First-principles data

| formula | symmetry | method | mean interatomic distance between indium and its 8 nearest neighbouring atoms [Å] |
|---|---|---|---|
| yttrium indium oxide Y₄In₂O | P2₁/m | r²SCAN | 3.273 |
| HgIn2PbBr4 | C2/m | r²SCAN | 3.350 |